First-principles data

At the r2SCAN level, Li8N2Se (space group I41md, tetragonal) shows an isochoric specific heat at 298 K of 1.27 J/(g K).

According to r²SCAN+rVV10, the strontium zinc phosphide Sr2ZnP2 (space group Cmc21, orthorhombic) has an isochoric specific heat at 298 K of 0.387 J/(g K).

At the r2SCAN level, K2La(NO3)5·2H2O (space group Fdd2, orthorhombic) shows an isochoric specific heat at 298 K of 0.776 J/(g K).

At the r²SCAN+rVV10 level, Bi2TeSe2 (space group R3m, rhombohedral) shows an isochoric specific heat at 298 K of 0.174 J/(g K).

According to r2SCAN, the strontium aluminum oxide SrAl2O4 (space group P63, hexagonal) has an isochoric specific heat at 298 K of 0.592 J/(g K).

According to r²SCAN+rVV10, Ba2Ca2BiPO (space group I4mm) has an isochoric specific heat at 298 K of 0.269 J/(g K).

According to r2SCAN, LaPtSbO6 (space group P312, trigonal) has an isochoric specific heat at 298 K of 0.305 J/(g K).

According to r2SCAN, SrGeS2 (space group Pm) has an isochoric specific heat at 298 K of 0.416 J/(g K).

According to r2SCAN, the calcium zinc phosphide CaZn2P2 (space group P-3m1, trigonal) has an isochoric specific heat at 298 K of 0.491 J/(g K).

At the r2SCAN level, thenardite (Na2SO4) (space group Fddd, orthorhombic) shows an isochoric specific heat at 298 K of 0.863 J/(g K).

According to r²SCAN+U, the magnesium scandium tungsten oxide Mg2ScWO6 (space group P1, triclinic) has an isochoric specific heat at 298 K of 0.501 J/(g K).

According to r²SCAN+rVV10, the strontium gold arsenide Sr2AuAs (space group Fm-3m, cubic) has an isochoric specific heat at 298 K of 0.219 J/(g K).